r2SCAN+rVV10 predicts that the etch step (*Si)SiF3 + HCl(g) → *SiH + SiClF3(g) (HCl breaking the last Si-Si back bond; once the site has reacted with 2 F2) on (100) silicon with a 2×1 dimer reconstruction and every dimer atom singly F-terminated (1.18 nm² cell) (remark: may include the relief of strain in an etched pit) has a zero-point vibrational energy (ZPVE) correction to the reaction energy, with reactants and products at infinite separation of 0.05 eV.

transition-state theory on rev-vdW-DF2//r2SCAN+rVV10 predicts that the reaction Hf(NMe2)4 → C8H23HfN4* + H* (by C-H scission; Hf(NMe2)4 = tetrakis(dimethylamido)hafnium) at a full inhibitor layer of acetylacetone (enol) (bound by Hacac → C5H7O2* + ½ H2; 3.3 per nm²), less one molecule per cell, on bare Mo(110) (1.54 nm² cell, gas at 10 Pa) (remark: not checked against measurements; from a constrained structure, not a true saddle; with estimated vibrations) has an activation energy of the reaction from the adsorbed state, from the local Arrhenius slope at 250 °C of 0.66 eV, a log10 k_fwd (k_fwd in s⁻¹, adsorbed reactant) at 250 °C of 2.7, a log10 of the rate constant of the reverse reaction in s⁻¹ at 250 °C of 5.7 and a log10 of the reactive uptake coefficient at 250 °C of -11.1.

scalar-relativistic r2SCAN predicts that an isolated pair of neutral Li and N atoms (lowest electronic state found, relative to the separate atoms) (remark: not checked against measurements) has a pair interaction energy at an interatomic distance of 0.25 Å of 367.6 eV, a pair interaction energy at an interatomic distance of 0.3 Å of 242.8 eV, a pair interaction energy at an interatomic distance of 0.35 Å of 165.0 eV, a pair interaction energy at an interatomic distance of 0.4 Å of 115.2 eV, a pair interaction energy at an interatomic distance of 0.45 Å of 82.59 eV and a pair interaction energy at an interatomic distance of 0.5 Å of 60.79 eV.

ωB97M-V//ωB97X-D3(BJ) predicts that the gas-phase dissociation Ta(O)H(OiPr)2⁻ → Ta(O)H(OiPr)⁻ + OiPr (remark: not checked against measurements; the ion is at best metastable; a dipole-bound anion wouldn't show in this basis) has a dissociation energy (T = 0 K) of 4.36 eV.

r2SCAN-D4//ωB97X-D3(BJ) gives gaseous IrO(acac) (acac: acetylacetonate) (remark: the singlet is spin-contaminated, so the true gap may be twice this; strong spin-orbit coupling is left out) a ΔEST (singlet minus triplet) of 5.3 kJ mol⁻¹.

rev-vdW-DF2 predicts that an ordered monolayer of the thiol C8H18S (R-SH → RS* + H*, R = octyl, H* on a surface anion) on bare rutile TiO2(110) (3.49 molecules per nm², 2 per cell) (remark: this kind of calculation missed its lab check; sensitive to the slab's thickness; such changes were mostly too negative; protons moved, so the layer isn't quite the equation's product) has a work function shift ΔΦ on coating (vacuum-level step, excluding band bending) of -1.18 eV.

r2SCAN+rVV10 gives HfO2, tetragonal, S.G. P42/nmc (clamped to the polar phase's (001) plane at -3% biaxial strain, in its own lowest orientation) a mass density of 10.834 g/cm³ and an effective phonon frequency of the polar modes of 186 cm-1.

PBEsol gives the bcc Fe Σ25(710)[001] symmetrical tilt grain boundary (remark: the same calculation in r2SCAN missed its lab check) a γGB of 1.414 J/m^2.